Simulation summary

Crystal & Symmetry & Case & Method & Remark & Result \\
\hline
dolomite C2CaMgO6 & - & under uniaxial strain of -0.8% in the [11-20] direction & HSE06 & doubtful & harmonic mean of the directional hole effective masses 3.793 mₑ \\
orthorhombic SbSc5 & Cmmm & under an applied pressure of 1 GPa & r2SCAN & - & average DOS within approximately ±0.2 eV of the Fermi level 1.499 states/eV per atom \\
CaNb2S6 & C2/m & -3% uniaxial strain along [100] & BLYP & - & computed minimum vertical band gap 1.021 eV \\
trigonal HfSe2Te2Zr & P-3m1 & fixed HfTiSe2Te2 cell & rev-vdW-DF2 & doubtful & average DOS within approximately ±0.2 eV of the Fermi level 0.296 states/eV per atom \\
Fr2KAlCl6 & Fm-3m & - & PBEsol & - & computed band gap Eg 4.57 eV \\
Ge6SnSi3C6 & Pm & - & rSCAN & - & electron effective mass m* 0.31 mₑ \\
rhombohedral AsCdInS & R3m & - & SOGGA & - & bulk modulus B0 59 GPa \\
tetragonal AlNaTe2 & I-42d & - & PET-OMat-S (machine-learned potential) & doubtful: it relaxed to a cell whose proportions differ from the given one's by over 8% & arithmetic mean of the Voigt and Reuss shear moduli 7.69 GPa; polycrystalline Young's modulus (Hill) 20.66 GPa; elastic stiffness constant C11 41.53 GPa; elastic stiffness constant C12 17.92 GPa; elastic stiffness constant C13 19.51 GPa; elastic stiffness constant C33 19.66 GPa \\